Simulation summary

second intermediate formed when F⁻ cleaves the Si–N bond of the silicon nitride cluster model Si(OH)3–NHSi(NH2)3 in water, 3 further explicit waters, etchant at 1 mol/L, associative path; at this point: adduct | ωB97M-V/SMD//B3LYP-D4 | WBI(Si–N_leaving) 0.35 | IAO charge on the central Si atom 1.85 e | IAO charge on the leaving N -0.95 e | Si-F Wiberg bond order (new bond) 0.48
fourth intermediate in the aqueous cleavage of the Si-N bond of SiF3-NHSiF3 (a cluster model of silicon nitride) by HF2⁻, 3 further explicit waters, etchant at 1 mol/L, associative path; at this point: adduct | ωB97M-V/SMD//B3LYP-D4 (remark: a structure keeps a stray imaginary mode) | WBI(Si–N_leaving) 0.35 | IAO charge on the central Si atom 1.99 e | IAO charge on the leaving N -1.00 e | Si-O Wiberg bond order (new bond) 0.51
fifth intermediate in the aqueous cleavage of the Si-N bond of Si(NH2)3-NH2 (a cluster model of silicon nitride) by H3PO4, 4 further explicit waters, etchant at 1 mol/L, associative path; at this point: adduct | ωB97M-V/SMD//B3LYP-D4 | WBI(Si–N_leaving) 0.48 | IAO charge on the central Si atom 1.75 e | IAO charge on the leaving N -0.76 e